At the DFT (PBEsol) level, NiRuGe₂Si₂ (R3̄m, rhombohedral) shows a density of states within about 0.2 eV of the Fermi energy of 0.393 states/eV per atom.
At the DFT (PBEsol) level, PtKF₃ (Pm3̄m, cubic) shows a compression modulus of 83 GPa.
According to HSEsol, VGeO4 (I41md) has a maximum local spin moment of 1.018 μ_B.
At the GAM level, ZrLa₂MgO₆ (R3̄, rhombohedral) (+1.5% biaxial strain parallel to (0001)) shows an atomic volume of 14.0 A^3/atom.
According to r2SCAN meta-GGA, Fe₅B₂Si (I4/mcm, tetragonal) (at a pressure of 3 GPa) has a density of states within about 0.4 eV of the Fermi energy of 0.566 states/eV per atom, a spin polarization near the Fermi level of -39.26 % and a maximum local spin moment of 2.462 μ_B.
At the SevenNet-0 (machine-learned potential) level, NiCo₇ (Fm3̄m, cubic) shows a wavenumber of the lowest-lying optical phonon at the Brillouin zone centre (negative if imaginary) of 124.0 cm^-1.
According to MACE-MPA-0 (machine-learned potential), MgLaPO (R3̄m, rhombohedral) has a compression modulus of 92 GPa.
According to HLE17, SrO2 (Pnma) (remark: doubtful: the k-points may have missed a band edge, or a crossing of bands) has a me* of 1.43 m_e.